Calculated properties

When Ca$_{2}$LaPt$_{2}$PdGe$_{3}$ (#38) (in the unit cell of Ca$_{2}$LaPt$_{2}$PdSn$_{3}$) is calculated with HSE06, the calculated band gap is 0.0 eV. We ran RPA@r2SCAN on LaSn (#221) and found that its energy of formation is -0.6 eV per atom. When Mn3Al5 (P4/mmm) is calculated with LDA, the calculated band gap is 0.0 eV. We ran PBEsol on Fe3Co2Pt4Ni3 (P2/m) and found that its energy of formation is -0.1 eV per atom. We ran r2SCAN on Ca$_{2}$Ir$_{4}$ZnSi$_{3}$ (#115) and found that its density is 9.827 g/cm³, its mean distance to the nearest neighbour is 2.547 Å, its lattice constant a is 4.124 Å, its lattice constant c is 9.920 Å and its mean distance from the Si site to its first shell of neighbours is 2.418 Å. We ran r2SCAN on Ta$_{5}$Ti$_{3}$ (#229) and found that its volume is 18 Å³ per atom. When Sn$_{2}$Pb$_{2}$GeSTe$_{4}$ (#44) ((001) in-plane biaxial strain of -0.5%) is calculated with HSE06@PBE, the calculated band gap is 0.8 eV. We ran r2SCAN on alpha-Ti (#194) ((11$\bar{2}$0) in-plane biaxial strain of +1%) and found that its lattice constant a is 2.951 Å, its lattice constant c is 4.687 Å, its density is 4.539 g/cm³, its mean distance to the nearest neighbour is 2.883 Å, its shortest distance from Ti to its first shell of neighbours is 2.883 Å and its longest distance from Ti to its first shell of neighbours is 2.951 Å. Measurements on unstrained Ti (hex, P63/mmc) find a density of 4.51 g/cm³. Measurements on unstrained Ti (α, hcp, P63/mmc) find a = 2.95, c = 4.683 Å (commercially pure). We ran r2SCAN on ThCu2Sb2 (P-3m1) and found that its density of states within about 0.2 eV of the Fermi level is 0.095 states/eV per atom. When WMnAs (#129) is calculated with revTPSS (remark: not the ground state), the volume is 16 Å³ per atom. We ran r2SCAN+rVV10 on TiZrSnSe$_{6}$ (#149) and found that its density is 5.381 g/cm³, its mean distance to the nearest neighbour is 2.610 Å, its lattice constant a is 6.483 Å, its lattice constant c is 6.203 Å and its mean distance from the Ti site to its 6 nearest neighbours is 2.584 Å. When Rh$_{3}$Au$_{5}$ (#119) is calculated with HSE06, the calculated band gap is 0.0 eV. When Ni$_{2}$CrTaO$_{6}$ (#146) is calculated with DD-RSH-CAM, the calculated band gap is 5.1 eV. We ran HSE06 on PbZn$_{7}$O$_{8}$ (#156) ((0001) in-plane biaxial strain of +1.5%) and found that its calculated smallest direct gap is 3.257 eV. We ran MS-PBEl on AgInPb$_{5}$ (#123) and found that its calculated band gap is 0.0 eV. We ran r2SCAN on Hf$_{4}$C$_{3}$S (#65) and found that its bulk modulus is 221 GPa. We ran r2SCAN on Ag$_{4}$Zn$_{2}$TiGeTe$_{8}$ (#5) and found that its volume is 31 Å³ per atom. We ran HSE06+D3 on Sn4TiS4Se6 (P3m1) (remark: doubtful) and found that its mean electron mass is 0.82 electron masses. When MgLa$_{2}$ZrO$_{6}$ (#148) ((0001) biaxial strain, ε$_{∥}$ = +1.5%, ε$_{⊥}$ = 0) is calculated with HSE06, the mean distance to the nearest neighbour is 2.153 Å, the shortest distance from O to its first shell of neighbours is 2.095 Å and the longest distance from O to its first shell of neighbours is 2.117 Å. We ran PBEsol on CrAu$_{4}$ (#87) (spin spiral with a rotation angle of 120°) and found that its mean distance to the nearest neighbour is 2.825 Å. When 2H-LiTaS$_{2}$ (#194) is calculated with r2SCAN, the calculated band gap is 0.9 eV. We ran rVV10 on C10H8 (P21/c) (at 0.5 GPa) and found that its hole mass (harmonic mean over directions) is 2.256 m_e. We ran PBEsol on CoIr$_{6}$Al (#123) and found that its density is 19.03 g/cm³, its mean distance to the nearest neighbour is 2.642 Å, its lattice constant a is 3.774 Å, its lattice constant c is 7.593 Å and its mean distance from the Ir site to its 12 nearest neighbours is 2.674 Å. When GaAl$_{4}$N$_{5}$ (#82) (uniaxial strain ∥ [110]: +3%) is calculated with PET-OMat-S (machine-learned potential), the volume is 11 Å³ per atom.